Computed values

DFT-PBE predicts that hexagonal YOs3B2 [P6/mmm, #191] has a shear modulus of 128 GPa and an E-modulus of 330 GPa.
r²SCAN linear response, Monte Carlo gives orthorhombic KFePdF6 [Pmna, #53] (transition: Néel) a T_N (linear response) of 595 K.
hybrid DFT (HSE06) gives hexagonal KZnAs [P-6m2, #187] a calculated minimum direct band gap of 1.17 eV.
DFT-PBE gives hexagonal GdPdSn [P-62m, #189] a density of 9.40 g/cm3, an energy relative to competing phases of -106 meV/atom, a crystal binding energy relative to isolated atoms of 4.45 eV atom⁻¹ and a DOS at the Fermi level of 0.35 per eV per atom.
hybrid DFT (HSE06) gives tetragonal Be3(SO4)2Cl2 [I-4, #82] an enthalpy of formation of -1.81 eV atom⁻¹.
DFT (r2SCAN) predicts that orthorhombic OsSbP [Pmn2_1, #31] has an enthalpy of formation of -0.27 eV atom⁻¹.
r²SCAN+rVV10 gives orthorhombic Rb5KS3 [Pnma, #62] a calculated band gap Eg of 2.70 eV.
r²SCAN+rVV10 predicts that orthorhombic ordered Hg0.5Cd0.5Te [Pbam, #55] has a calculated minimum direct band gap of 0.81 eV.
r²SCAN+rVV10 gives orthorhombic LaSnF7 [Pmmn, #59] a magnetic moment of 0.00 μB per atom.
DFT (r2SCAN) gives tetragonal Li2NiZrO4 [I-4m2, #119] a shear modulus of 98 GPa and an E-modulus of 239 GPa.
a test of r²SCAN+rVV10's magnetic order (no splitting calculated) gives tetragonal ordered CoI1.5Cl0.5 [I4_1/acd, #142] an average altermagnetic splitting ⟨ΔE⟩ from HSE06 of 0.000 eV.
DFT (r2SCAN) gives triclinic SiC2F5 [P-1, #2] an enthalpy of formation of -2.38 eV atom⁻¹.
DFT (r2SCAN) gives monoclinic Pb2WO5 [C2/m, #12] an incompressibility of 35 GPa.
r²SCAN+rVV10 predicts that trigonal K2Ra2V3F12 [P3m1, #156] has an average volume per atom of 14.8 A^3/atom.
DFT (r2SCAN) gives cubic FeRh2Cu [Fm-3m, #225] a density of 10.41 g/cm3, an energy relative to competing phases of 53 meV/atom, a crystal binding energy relative to isolated atoms of 4.94 eV atom⁻¹ and a DOS at the Fermi level of 0.74 per eV per atom.
DFT (r2SCAN) predicts that hexagonal Sc3Zr3C2S4 [P-6m2, #187] has an enthalpy of formation of -1.68 eV atom⁻¹.